DFT results

substrate-free ZrO2 film 6 cation layers thick, cut parallel to the (100) plane of the antipolar Pbca crystal, indices for (a, b, c) = (10.1, 5.3, 5.1) Å, substitutional NH on O sites, 2 per 27 Å² on each side / one-shot HSE06 on r2SCAN+rVV10 orbitals and geometries (remark: not checked against measurements; sensitive to the arrangement of H) / ionisation energy change ΔIE from the bare film (bulk band-edge reference, two-face average) -1.47 eV
amorphous SiO2 surface at a coverage of 4.1 Si-CH3 groups per nm², Cl atom (bonded to Zr; Cl-Zr 2.41 Å; one of 2 alike) of intact adsorbed ZrCl4, adsorption density 0.69 nm⁻² / HSE06 ΔSCF on r2SCAN+rVV10 geometries (remark: its lab check passed, but had no case like this; one small patch, and a learned potential made the glass; at best metastable, as a reacted form is lower) / binding energy E_b of the chlorine 2p3/2 level with respect to the vacuum level of the surface without adsorbates (calibrated to one measured line) 203.19 eV
clean (0001) surface of ruthenium, W atom (in Cl3OW; bonded to O and 3 Cl, and to 2 Ru of the surface) of reacted WOCl4 (split into Cl3OW (on Ru) and Cl (on Ru)), adsorption density 0.99 nm⁻² / RPBE ΔSCF on r2SCAN+rVV10 geometries (remark: its lab check passed, but had no case like this; its calibration, in a metal, may not carry over; other products may be lower; less sure for a transition metal in a compound) / W 4f7/2 binding energy (referenced to the Fermi level, calibrated to one measured line) 32.59 eV
θ-Al2O3 (C2/m), N on O's site, charge 0, spin 1/2, on the O site with 3 Al at a mean 1.79 Å, about Cs symmetry, nucleus: Al with 3 O at 1.75 to 1.79 Å and 1 N at 1.82 Å, 1.82 Å from the atom with the most spin, mean of 2 alike / HSE06 (remark: the isotropic part lacks core polarization) / smallest-magnitude principal value of the ²⁷Al hyperfine tensor -33.1 MHz / intermediate-magnitude principal value of the ²⁷Al hyperfine tensor -34.0 MHz / aluminum-27 A-tensor principal value with the largest magnitude -36.2 MHz
bare RuAl(110), O atom (bonded to N, and to Ru of the surface) of intact adsorbed N2O, coverage 1.00 per nm² / PBEsol ΔSCF on r2SCAN+rVV10 geometries (remark: not checked against measurements; at best metastable, as a reacted form is lower) / O 1s XPS chemical shift referenced to O bonded to N in the free N2O molecule after addition of the adsorbate-free surface's work function -6.51 eV
interstitial H near the interface of Si3N4 on the polar faces of GaN, 0.9 Å into the amorphous Si3N4 from interface 2, the N face, (000-1), of GaN against Si3N4, bonded to 1 N at charge +1, bonded to 1 Si at charge -1, Fermi level at the VBM of GaN, against H2 molecules / r2SCAN (remark: one site in one model; not checked against measurements) / formation energy of the +1 charge state -2.70 eV / formation energy of the 0 charge state 1.50 eV / formation energy of the -1 charge state 2.28 eV
amorphous Si2N2O, one H2 molecule / r2SCAN+rVV10 (remark: not checked against measurements; a learned potential made the glass) / dissolution energy at the most favourable site (referenced to the free gas, negative for binding, 5-cell median) -0.07 eV / E_sol + ΔZPE (lowest-energy site, free-gas reference, negative if bound, median of 5 cells) 0.03 eV
neutral Be atom interacting with a neutral Cd atom in vacuum, lowest electronic state found, relative to the separated-atom limit / scalar-relativistic Hartree-Fock (remark: not checked against measurements) / potential energy of interaction with the atoms 0.9 Å apart 61.04 eV / potential energy of interaction with the atoms 1 Å apart 39.77 eV / potential energy of interaction with the atoms 1.1 Å apart 26.91 eV / potential energy of interaction with the atoms 1.2 Å apart 18.80 eV / potential energy of interaction with the atoms 1.3 Å apart 13.45 eV / potential energy of interaction with the atoms 1.4 Å apart 9.785 eV
aqueous equilibrium [YF4(H2O)3]⁻ + F⁻ ⇌ [YF5(H2O)]²⁻ + 2 H2O / ωB97M-V/SMD//B3LYP-D4 with 12 explicit outer waters plus a DLPNO-CCSD(T) correction found without them (remark: the same calculation in ωB97M-V/SMD missed its lab check; the method's mean absolute error on like measurements is 2.3 log units) / base-10 logarithm of the binding constant K at 25 °C -0.7
amorphous indium gallium zinc oxide (In:Ga:Zn = 2:3:1 in atomic ratio) with interstitial hydrogen, q = -1, H–In = 1.92 and 1.92 Å, nearest O at 2.51 Å from H / r2SCAN (remark: a learned potential made the glass; this method's wavenumbers just missed their lab check) / ω_max of H (harmonic) 1477 1/cm / Bader charge of H -0.47 e
sphalerite-structure Al0.83Sc0.17N:La (16.7 at.% of cations), zero pressure, one Al32Sc8La8N48 SQS / r2SCAN (remark: not checked against measurements) / energy above the wurtzite phase 69.3 meV per formula unit
Rh6Sn4B (#194), geometry optimized at the r²SCAN level / LAK / Sharvin conductance per unit area through the (0001) plane 0.283 ×10¹⁵ S/m² / Sharvin conductance per unit area through the (10-10) plane 0.174 ×10¹⁵ S/m² / Sharvin conductance per unit area through the (11-20) plane 0.174 ×10¹⁵ S/m² / Sharvin conductance per unit area through the (10-11) plane 0.186 ×10¹⁵ S/m²
bare tungsten(110), reaction [C2H3O2]* + HfCl4 → Cl* + [C2H3O2]HfCl3* at a full inhibitor layer of acetic acid (bound by AcOH → C2H3O2* + ½ H2; 7.4 per nm²), cell footprint 1.48 nm², gas pressure set to 10 Pa / transition-state theory on optB88-vdW//r2SCAN+rVV10 (remark: not checked against measurements; an unconfirmed saddle; with estimated vibrations) / base-10 logarithm of the unimolecular rate constant from the adsorbed state in s⁻¹ at 250 °C -15.9
the reaction SiH4* → SiH3* + H* on Mo(110) precovered with 10.7 O per nm², 1.12 nm² cell / harmonic transition-state theory on optB88-vdW//rev-vdW-DF2 (remark: the same calculation in rev-vdW-DF2 missed its lab check on clean surfaces' barriers; the layer rearranges into a lower form than its reference; the layer rearranges into a higher form than its reference, and a lower one may exist; an adsorbed state may be short-lived; the layer has a lower arrangement that the search missed) / log10(k_rev/s⁻¹) at 300 °C, per site at unit coverages 1.8
HF-induced scission of the Si–O linkage of Si(OH)F2-OH in the aqueous phase, extra explicit waters: 3, etchant: 1 M, mechanism: associative / DLPNO-CCSD(T)/CBS//B3LYP-D4 plus ωB97M-V/SMD solvation (remark: this method missed its lab check; the vibrations don't confirm a saddle) / free energy at 25 °C of the third activated complex (cleavage of the Si-O bond) with the separated reactants taken as zero 21.9 kJ/mol
zero-bias junction of FE HfO2(001) (Pca2_1) with N-terminated VN(111) on both sides, 8 cation layers, rock-salt VN strained to match the film, abrupt interfaces, single domain, polarization referenced to cubic fluorite / LDA on r2SCAN+rVV10 geometries (remark: the same calculation in r2SCAN+rVV10 missed its lab check; an electrode reconstructed; includes any change in the interface's bonding) / switching-induced shift of the electron injection barrier (P away from minus toward the electrode) -1.41 eV